Formula	Symmetry	Method	Result
LiGaSi2O6	Cc	DFT-r2SCAN	electronic part of the relative permittivity (εel) 1.98; min. optical phonon freq. (Γ point) 31 1/cm; frequency of the highest optical mode at the Γ point (LO–TO splitting included) 1182 1/cm
H₃₀Si₁₄C₆O₂₅	P1	DFT-r2SCAN	electronic part of the relative permittivity (εel) 1.85